{"compound": "clean ruthenium (0001) surface", "system": "reaction HfCp(NMe2)3 → C11H22HfN3* + H* (by C-H scission; HfCp(NMe2)3 = (cyclopentadienyl)tris(dimethylamido)hafnium) at a full inhibitor layer of isopropanol (bound by iPrOH → C3H7O* + ½ H2; 3.8 per nm²), less one molecule per cell,, at a gas pressure of 10 Pa, in a 1.57 nm² simulation cell", "method": "transition-state theory on r2SCAN+rVV10", "remark": "not checked against measurements; an unconfirmed saddle; the inhibitors move aside, over an unknown barrier; with estimated vibrations", "Arrhenius activation energy of the surface reaction starting from the adsorbed state at 250 °C [eV]": 0.60, "log10(A / s⁻¹) for the reaction from the adsorbed state at 250 °C": 13.1, "log10 k_fwd (k_fwd in s⁻¹, adsorbed reactant) at 250 °C": 7.3, "decadic logarithm of the reverse reaction rate constant, k in s⁻¹, at 250 °C": 5.5, "log10 of the probability of reaction per gas-surface collision at 250 °C": -1.4}